First-principles data

compound & space group & system & method & remark & result \\
\hline
HfZrO4 & Pc & W on Hf's site next to interstitial H, polar orthorhombic phase, Hf and Zr in alternate (001) planes, charge -1, spin 1, about C1 symmetry, nucleus: O with 2 Zr at 2.01 to 2.14 Å, 1 W at 2.05 Å and 1 H at 2.30 Å, 2.05 Å from the atom with the most spin & PBEsol on HSE06 geometries & - & a_iso(¹⁷O) -3.73 MHz; ¹⁷O anisotropic HFCC A_aniso (A∥ = A_iso + 2A_aniso) 3.30 MHz; site spin magnetisation (Voronoi-cell integration) 0.108 electrons \\
bixbyite Y2O3 & - & Si-Ge pair (SiY–GeY), charge +1, spin 1/2, on the Y site with 6 O at a mean 2.28 Å and the Y site with 6 O at a mean 2.28 Å, about C1 symmetry, nucleus: O with 1 Ge at 1.82 Å and 2 Y at 2.24 to 2.30 Å, 1.82 Å from the atom with the most spin & HSE06 & this charge is never the stable one & a_iso(¹⁷O) -45.9 MHz; ¹⁷O anisotropic HFCC A_aniso (A∥ = A_iso + 2A_aniso) -15.3 MHz; electric quadrupole interaction constant eQV_zz/h of O-17 -5.55 MHz; asymmetry parameter η 0.40; site spin magnetisation (Voronoi-cell integration) 0.092 electrons; l = 0 projected spin population in the atom's PAW sphere 0.006 electrons \\
MgO & - & Ti-Al pair (TiMg–AlMg), charge 0, spin 3/2, about C2v symmetry, nucleus: O with 6 Mg at 2.09 to 2.11 Å, 3.63 Å from the atom with the most spin, mean of 4 alike & DD-PBE0 on HSE06 geometries & - & a_iso(¹⁷O) -2.48 MHz; ¹⁷O anisotropic HFCC A_aniso (A∥ = A_iso + 2A_aniso) -0.32 MHz; electric quadrupole interaction constant eQV_zz/h of O-17 -0.31 MHz; site spin magnetisation (Voronoi-cell integration) 0.006 electrons \\
rutile SnO2 & - & Tc dopant on a Sn site (TcSn), charge +1, spin 1, about C2h symmetry, nucleus: O with 3 Sn at 2.05 to 2.08 Å, 3.79 Å from the atom with the most spin, mean of 4 alike & DD-PBE0 on HSE06 geometries & - & a_iso(¹⁷O) -4.01 MHz; ¹⁷O anisotropic HFCC A_aniso (A∥ = A_iso + 2A_aniso) -0.61 MHz; electric quadrupole interaction constant eQV_zz/h of O-17 6.68 MHz; site spin magnetisation (Voronoi-cell integration) 0.009 electrons \\
ZrSiO4 & #141 & N-F pair (NO–FO), charge -1, spin 1/2, about Cs symmetry, nucleus: O with 1 Si at 1.63 Å and 2 Zr at 2.18 to 2.32 Å, 2.32 Å from the atom with the most spin & HSE06 & this charge is never the stable one & a_iso(¹⁷O) 1.52 MHz; ¹⁷O anisotropic HFCC A_aniso (A∥ = A_iso + 2A_aniso) -0.77 MHz; electric quadrupole interaction constant eQV_zz/h of O-17 -3.33 MHz; asymmetry parameter η 0.75; site spin magnetisation (Voronoi-cell integration) 0.011 electrons; site-projected net spin of p character (PAW sphere) -0.001 electrons \\
monoclinic HfO2 & - & vacancy-Sc pair (VO–ScHf), charge 0, spin 1/2, on the O site with 3 Hf at a mean 2.08 Å, about C1 symmetry, nucleus: O with 3 Hf at 2.05 to 2.11 Å, 2.11 Å from the atom with the most spin & PBEsol on HSE06 geometries & - & a_iso(¹⁷O) -4.12 MHz; ¹⁷O anisotropic HFCC A_aniso (A∥ = A_iso + 2A_aniso) -2.72 MHz; site spin magnetisation (Voronoi-cell integration) 0.047 electrons \\
zircon-type HfSiO4 & - & F-F pair (FO–FO), charge +1, spin 1/2, about C2 symmetry, nucleus: O with 1 Si at 1.63 Å and 2 Hf at 2.13 to 2.24 Å, 3.41 Å from the atom with the most spin, mean of 2 alike & DD-PBE0 on HSE06 geometries & this charge is never the stable one & a_iso(¹⁷O) -12.4 MHz; ¹⁷O anisotropic HFCC A_aniso (A∥ = A_iso + 2A_aniso) -2.47 MHz; electric quadrupole interaction constant eQV_zz/h of O-17 -2.58 MHz; site spin magnetisation (Voronoi-cell integration) 0.032 electrons \\
α-Al2O3 & R-3c & C on O's site next to Zn on Al's site, charge +2, spin 1/2, about C1 symmetry, nucleus: O with 4 Al at 1.83 to 1.98 Å, 2.53 Å from the atom with the most spin & DD-PBE0 on HSE06 geometries & - & a_iso(¹⁷O) -14.5 MHz; ¹⁷O anisotropic HFCC A_aniso (A∥ = A_iso + 2A_aniso) -6.19 MHz; electric quadrupole interaction constant eQV_zz/h of O-17 2.82 MHz; site spin magnetisation (Voronoi-cell integration) 0.034 electrons \\
hexagonal La2O3 & - & N-N pair (NO–NO), charge +1, spin 1/2, on the O site with 6 La at a mean 2.73 Å and the O site with 4 La at a mean 2.39 Å, about Cs symmetry, nucleus: O with 4 La at 2.36 to 2.46 Å, 4.8 Å from the atom with the most spin & HSE06 & this charge is never the stable one & a_iso(¹⁷O) -3.23 MHz; ¹⁷O anisotropic HFCC A_aniso (A∥ = A_iso + 2A_aniso) -0.84 MHz; electric quadrupole interaction constant eQV_zz/h of O-17 -0.46 MHz; asymmetry parameter η 0.27; site spin magnetisation (Voronoi-cell integration) 0.005 electrons; site-projected net spin of p character (PAW sphere) 0.004 electrons \\
quartz (SiO2) & #154 & Os dopant on a Si site (OsSi), charge -1, spin 3/2, about C2 symmetry, nucleus: O with 2 Si at 1.60 to 1.62 Å, 4.36 Å from the atom with the most spin, mean of 2 alike & PBEsol on HSE06 geometries & - & a_iso(¹⁷O) -0.64 MHz; ¹⁷O anisotropic HFCC A_aniso (A∥ = A_iso + 2A_aniso) -0.18 MHz; electric quadrupole interaction constant eQV_zz/h of O-17 -4.71 MHz; site spin magnetisation (Voronoi-cell integration) 0.003 electrons \\
bixbyite In2O3 & Ia-3 & C on O's site next to Sn on In's site, charge 0, spin 1/2, on the In site with 6 O at a mean 2.18 Å, about C1 symmetry, nucleus: O with 1 Sn at 2.16 Å and 3 In at 2.16 to 2.29 Å, 2.88 Å from the atom with the most spin & r2SCAN on HSE06 geometries & in a test radical the isotropic part was over 25% off the all-electron value & a_iso(¹⁷O) -27.6 MHz; ¹⁷O anisotropic HFCC A_aniso (A∥ = A_iso + 2A_aniso) -9.22 MHz \\
zinc-blende GaP & F-43m & O on P's site next to Si on Ga's site, charge -1, spin 1/2, about C1 symmetry, nucleus: O with 1 Si at 1.60 Å and 1 Ga at 1.94 Å, part of the defect, 2.87 Å from the atom with the most spin & PBEsol on HSE06 geometries & this charge is never the stable one; rough, as it's sensitive to the k-mesh & a_iso(¹⁷O) -12.3 MHz; ¹⁷O anisotropic HFCC A_aniso (A∥ = A_iso + 2A_aniso) -2.46 MHz \\
monoclinic ZrO2 & P21/c & Nb on Zr's site next to Y on Zr's site, charge -1, spin 1/2, about C1 symmetry, nucleus: O with 3 Zr at 2.16 to 2.27 Å and 1 Nb at 2.17 Å, 2.17 Å from the atom with the most spin & PBEsol on HSE06 geometries & - & a_iso(¹⁷O) 1.80 MHz; ¹⁷O anisotropic HFCC A_aniso (A∥ = A_iso + 2A_aniso) -2.90 MHz; electric quadrupole interaction constant eQV_zz/h of O-17 -0.95 MHz; site spin magnetisation (Voronoi-cell integration) 0.028 electrons \\
argutite (GeO2) & - & N-N pair (NO–NO), charge 0, spin 1, about C2h symmetry, nucleus: O with 3 Ge at 1.88 to 1.92 Å, 2.69 Å from the atom with the most spin, mean of 4 alike & DD-PBE0 on HSE06 geometries & - & a_iso(¹⁷O) -3.28 MHz; ¹⁷O anisotropic HFCC A_aniso (A∥ = A_iso + 2A_aniso) -1.73 MHz; electric quadrupole interaction constant eQV_zz/h of O-17 7.84 MHz; site spin magnetisation (Voronoi-cell integration) 0.018 electrons \\
anatase TiO2 & - & Sc dopant on a Ti site (ScTi), charge 0, spin 1/2, about C2v symmetry, nucleus: O with 3 Ti at 1.92 to 2.00 Å, 2.69 Å from the atom with the most spin, mean of 4 alike & DD-PBE0 on HSE06 geometries & a lower, rearranged state exists & a_iso(¹⁷O) -8.80 MHz; ¹⁷O anisotropic HFCC A_aniso (A∥ = A_iso + 2A_aniso) -7.82 MHz; electric quadrupole interaction constant eQV_zz/h of O-17 -1.14 MHz; site spin magnetisation (Voronoi-cell integration) 0.045 electrons \\
wurtzite ZnO & P63mc & Li on Zn's site next to a vacancy of O, charge 0, spin 1/2, about Cs symmetry, nucleus: O with 4 Zn at 1.93 to 1.99 Å, 4.56 Å from the atom with the most spin & HSE06 & this charge is never the stable one & a_iso(¹⁷O) -14.3 MHz; ¹⁷O anisotropic HFCC A_aniso (A∥ = A_iso + 2A_aniso) -2.75 MHz; electric quadrupole interaction constant eQV_zz/h of O-17 -0.97 MHz; asymmetry parameter η 0.31; site spin magnetisation (Voronoi-cell integration) 0.018 electrons; l = 0 projected spin population in the atom's PAW sphere 0.002 electrons \\